{"formula": "LaY5Ta2O14", "sg": "P1", "case": "close pair", "xc": "PBEsol", "remark": "doubtful: the reference from which the result counts may be unsound", "interaction energy of the pair (negative for attraction) [eV]": 0.584}